Simulation summary

With r²SCAN, we obtain for Hf2Ta4Os2Rh5Sb5Te2(10-1) [C2] a surface energy of 1.61 J m-2. Calculations on Y3Ni13Ru2(010) [Cmmm] with r²SCAN yield a surface energy of 2.10 J m-2.